Crystal; Symmetry; Theory; Result
Co3Si; I4/mmm; optB86b-vdW; net magnetization 0.60 Bohr magnetons per atom
LuCuCoAs2; F222; r2SCAN; "lattice constant a 5.521 Å; lattice constant b 5.514 Å; cell parameter along the c axis 10.40 Å; ρ 9.387 g/cm3; ⟨dNN⟩ 2.487 Å; average distance d_avg from As to the 5 nearest atoms 2.395 Å"